Computed values

formula, symmetry, theory, density of states within about 0.2 eV of the Fermi energy [states/eV per atom]
PtNi3Si4, Pm, revPBE, 0.301